Q: What does r²SCAN give for a recoiling N atom in AlN in P63mc (wurtzite structure, bonded to 4 Al, 192-atom cell at 0 K, kicked along [-1 0.57 0.43 0.55], 33° from pointing at a bonded neighbour, on a line that passes 1.0 Å from the Al atom 1.6 Å ahead, one trajectory after a recoil of 20.6 eV) (remark: not checked against measurements)?
A: The stored energy E_stored of the displacement damage after structural relaxation is 9.58 eV.

Task: estimate the r2SCAN ΔSCF on r2SCAN+rVV10 geometries result for a C atom (in C4H10AlO; bonded to 3 H and C; one of 2 alike) of reacted AlMe2(OiPr) (split into C4H10AlO (on Rh) and CH3 (on Rh)) on clean Rh(111) (coverage 1.01 per nm²) (remark: not checked against measurements; other products may be lower).
Answer: core-level C 1s binding-energy shift (relative to C bonded to 3 H and C in gaseous AlMe2(OiPr), after adding the adsorbate-free surface's work function) -0.87 eV, initial-state part of the C 1s shift (relative to C bonded to 3 H and C in gaseous AlMe2(OiPr), after adding the adsorbate-free surface's work function) 1.29 eV and final-state (screening) part of the C 1s shift (relative to C bonded to 3 H and C in gaseous AlMe2(OiPr), after adding the adsorbate-free surface's work function) -2.16 eV